First-principles data

ωB97X-D3(BJ) run on gaseous MoO2(N(CH3)2)F finished: dipole moment = 4.81 D